compound & symmetry & method & result \\
\hline
Cu3NbSe2S2 & Cmm2 & r²SCAN+rVV10 & change of the mean refractive index with pressure 33.06 10⁻³ per GPa; largest stress-optic coefficient 22.17 per TPa; largest acousto-optic figure of merit for longitudinal sound 47.96 10⁻¹⁵ s³/kg; largest Brillouin figure n⁷p²/ρv 2032 10⁻⁹ m² s/kg \\
Ba₅H₂I₄O₂ & Cmcm & r²SCAN+rVV10 & change of the mean refractive index with pressure 28.73 10⁻³ per GPa; largest stress-optic coefficient 10.41 per TPa; largest acousto-optic figure of merit for longitudinal sound 37.1 10⁻¹⁵ s³/kg; largest Brillouin figure n⁷p²/ρv 448.1 10⁻⁹ m² s/kg \\
K₂P₂Si & Ibam & r²SCAN+rVV10 & change of the mean refractive index with pressure 11.93 10⁻³ per GPa; largest stress-optic coefficient 28.49 per TPa; largest acousto-optic figure of merit for longitudinal sound 18 10⁻¹⁵ s³/kg; largest Brillouin figure n⁷p²/ρv 976.1 10⁻⁹ m² s/kg \\
Cs2RbKI4 & R-3m & r²SCAN+rVV10 & change of the mean refractive index with pressure 40.08 10⁻³ per GPa; largest stress-optic coefficient 30.2 per TPa; largest acousto-optic figure of merit for longitudinal sound 38.06 10⁻¹⁵ s³/kg; largest Brillouin figure n⁷p²/ρv 277.5 10⁻⁹ m² s/kg \\
Cl₂HTl & I4/mcm & r²SCAN & change of the mean refractive index with pressure 46.22 10⁻³ per GPa; largest stress-optic coefficient 9.82 per TPa; largest acousto-optic figure of merit for longitudinal sound 79.99 10⁻¹⁵ s³/kg; largest Brillouin figure n⁷p²/ρv 673.2 10⁻⁹ m² s/kg \\
InNaTe₂ & I4̄2d & r²SCAN & change of the mean refractive index with pressure 15.62 10⁻³ per GPa; largest stress-optic coefficient 190.13 per TPa; largest acousto-optic figure of merit for longitudinal sound 35.21 10⁻¹⁵ s³/kg; largest Brillouin figure n⁷p²/ρv 386.4 10⁻⁹ m² s/kg \\
RbBaInI4 & I212121 & r²SCAN+rVV10 & change of the mean refractive index with pressure 52.54 10⁻³ per GPa; largest stress-optic coefficient 30.8 per TPa; largest acousto-optic figure of merit for longitudinal sound 98.78 10⁻¹⁵ s³/kg; largest Brillouin figure n⁷p²/ρv 1061.9 10⁻⁹ m² s/kg \\
Sr4Ge4SeS7 & P21 & r²SCAN+rVV10 & change of the mean refractive index with pressure 43.56 10⁻³ per GPa; largest stress-optic coefficient 44.18 per TPa; largest acousto-optic figure of merit for longitudinal sound 170.88 10⁻¹⁵ s³/kg; largest Brillouin figure n⁷p²/ρv 8678 10⁻⁹ m² s/kg \\
KScSn2O6 & C2/m & r²SCAN & change of the mean refractive index with pressure 5.21 10⁻³ per GPa; largest acousto-optic figure of merit for longitudinal sound 3.82 10⁻¹⁵ s³/kg; largest Brillouin figure n⁷p²/ρv 100.7 10⁻⁹ m² s/kg \\
RbTlCr2O8 & C2/m & r²SCAN+rVV10 & change of the mean refractive index with pressure 41.92 10⁻³ per GPa; largest stress-optic coefficient 14.76 per TPa; largest acousto-optic figure of merit for longitudinal sound 71.21 10⁻¹⁵ s³/kg; largest Brillouin figure n⁷p²/ρv 580 10⁻⁹ m² s/kg \\
BiSbO3 & Cc & r²SCAN+rVV10 & change of the mean refractive index with pressure 40.53 10⁻³ per GPa; largest stress-optic coefficient 22.68 per TPa; largest acousto-optic figure of merit for longitudinal sound 108.19 10⁻¹⁵ s³/kg; largest Brillouin figure n⁷p²/ρv 1261 10⁻⁹ m² s/kg \\
Mo₂Na₂O₇ & Cmce & r²SCAN+rVV10 & change of the mean refractive index with pressure 11.85 10⁻³ per GPa; largest stress-optic coefficient 7.7 per TPa; largest acousto-optic figure of merit for longitudinal sound 8.56 10⁻¹⁵ s³/kg; largest Brillouin figure n⁷p²/ρv 335 10⁻⁹ m² s/kg \\
Br₃GeRb & Pna2₁ & r²SCAN+rVV10 & change of the mean refractive index with pressure 137.63 10⁻³ per GPa; largest stress-optic coefficient 150.18 per TPa; largest acousto-optic figure of merit for longitudinal sound 700.29 10⁻¹⁵ s³/kg; largest Brillouin figure n⁷p²/ρv 6817 10⁻⁹ m² s/kg \\
InS₄TaTl₂ & I4̄2m & r²SCAN+rVV10 & change of the mean refractive index with pressure 68.06 10⁻³ per GPa; largest stress-optic coefficient 39.5 per TPa; largest acousto-optic figure of merit for longitudinal sound 279.65 10⁻¹⁵ s³/kg; largest Brillouin figure n⁷p²/ρv 3654.6 10⁻⁹ m² s/kg \\
Ba₂H₂I₃Na & I4/mmm & r²SCAN & change of the mean refractive index with pressure 32.72 10⁻³ per GPa; largest stress-optic coefficient 7.39 per TPa; largest acousto-optic figure of merit for longitudinal sound 46 10⁻¹⁵ s³/kg \\
BrH₂ISr₂ & P4/nmm & r²SCAN+rVV10 & change of the mean refractive index with pressure 28.15 10⁻³ per GPa; largest stress-optic coefficient 12.72 per TPa; largest acousto-optic figure of merit for longitudinal sound 52.2 10⁻¹⁵ s³/kg; largest Brillouin figure n⁷p²/ρv 345.2 10⁻⁹ m² s/kg \\